DFT results

We ran SevenNet-0 (machine-learned potential) on Cr2TiS4 (C2/m) (-1% uniaxial strain along [001]) and found that its strain energy Es is 0.518 meV/atom and its uniaxial stress (tension positive) is -0.951 GPa.
When InGaAlN3 (P21) is calculated with HSE06 hybrid DFT, the calculated smallest valence-to-conduction band gap at the same k-point is 2.916 eV.
When MgRuP2 (R3m) is calculated with PET-MAD-S 1.6 (machine-learned potential), the lowest ω_opt(Γ) (< 0 if imaginary) is 98.16 1/cm.
When IrRhCo2 (Cm) (uniaxial [010] strain of +1%) is calculated with optB88-vdW, the density of states within about 0.2 eV of the Fermi energy is 1.460 states/eV per atom, the ⟨vF⟩ is 3.098 10⁵ m/s, the spin polarization near the Fermi level is -6.13 % and the maximum spin magnetic moment on a single atom is 1.087 Bohr magnetons.
We ran r2SCAN meta-GGA on cubic yttria (Ia-3) and found that its D_calc is 5.021 g/cc, its mean distance to the closest neighbouring atom is 2.251 Å, its lattice constant a is 10.61 Å and its average distance from the Y site to its 6 nearest neighbors is 2.285 Å. As measured, Y2O3 (Ia-3) has a density of 5.03 g/cm³ (cubic, X-ray density) and a = 10.6 Å.
When TiVO4 (P21/c) (-1.5% biaxial strain in the (001) plane, other dimensions held) is calculated with PET-OMat-S (machine-learned potential), the strain energy Es is 7.467 meV/atom and the ⟨σ∥⟩ (tension positive) is -7.833 GPa.
We ran DFT (PBEsol) on ordered GeSe0.4Te0.6 (R-3m) (P = 1.5 GPa) and found that its volume is 23.4 A^3/atom.
We ran vdW-DF-cx on titania(B) (C2/m) (uniaxial [010] strain of -0.75%) and found that its electron band mass is 1.94 m₀. As measured, unstrained TiO2 (anatase, I41/amd) has an electron mass of 1 m_e (single crystal).